Simulation summary

When C on O's site next to F on O's site in bixbyite In2O3 (space group Ia-3) (charge 0, spin 1/2, about C1 symmetry, nucleus: In with 5 O at 2.15 to 2.33 Å and 1 C at 2.21 Å, 2.21 Å from the atom with the most spin) is calculated with DD-PBE0 on HSE06 geometries (remark: this charge is never the stable one; the isotropic part lacks core polarization), the isotropic ¹¹⁵In hyperfine coupling a is 15.1 MHz and the axial ¹¹⁵In hyperfine coupling b (A∥ = a + 2b) is 15.6 MHz.